Calculated properties

Tungsten incorporated on the molybdenum sublattice (site 1 of 3) in Mo3Ti5N4 in Pmm2 (1 of 6 replaced) was studied in PET-MAD-S 1.6 (machine-learned potential), where its substitutional energy equals 0.4 eV. Aluminum incorporated on the carbon sublattice (site 1 of 3) in Ge2Si3C3 in Pm (1 of 12 replaced) was studied in SevenNet-l3i5 (machine-learned potential), where its substitutional energy equals 1.0 eV. Sn3Ba8GeP8 in P1 was studied in r²SCAN, where its average electron effective mass equals 0.58 m₀. A neutral Zn vacancy (site 1 of 3) in Sc4IrZn3 in P4/mmm (32-atom cell, from the pure elements) was studied in HSE (remark: doubtful: it includes the strain energy of another functional's geometry), where its ΔEf equals 1.5 eV. Within GGA-PBEsol, MgZnW2N4 in Imm2 is found to have a volume per atom of 10 A^3/atom. Within r²SCAN, neutral hydrogen at an interstitial site in AlV2ScO6 in R3 (supercell size: 40 atoms) (remark: doubtful: the cells may differ in a second way, such as a distortion that only some of them made, so their differences needn't come from the stated change) is found to have an electronic density of states near the Fermi level (within about 0.4 eV) of 0.221 states/eV per atom. A slab model of the (100) surface of Na3H2I (approximately 9 Å thick, indexed in the unit cell of the ordered structure) was studied in GGA-PBEsol, where its lattice parameter a equals 4.692 angstrom, its unit cell dimension b equals 11.93 angstrom and its vertical distance between the top and bottom atoms equals 6.579 angstrom. Cd substituting for Ta in TaPd in P4/nmm (1 in 16) was studied in r²SCAN, where its substitutional energy equals 0.8 eV. PdRuAs in F-43m was studied in PET-MAD-S 1.6 (machine-learned potential), where its volume per atom equals 16 A^3/atom. Within HISS, Se2F in P1 is found to have a theoretical width of the largest electronic gap close to EF of 2.258 eV and a theoretical gap between the highest occupied and lowest unoccupied levels of 2.258 eV. Within r²SCAN, nickel incorporated on the ruthenium sublattice in Co5RuTa2 in Cmmm (1 of 4 replaced) is found to have a lattice parameter a of 7.285 angstrom, a unit cell dimension b of 7.284 angstrom, a c-axis length of 3.642 angstrom, an average bond length at the dopant site (12 nearest neighbors) of 2.563 angstrom and a per-atom volume change ΔV/V0 of -0.946 %. Within r2SCAN+SOC, In5Se6 in C2/m is found to have an electronic density of states near the Fermi level (within about 0.4 eV) of 0.229 states/eV per atom.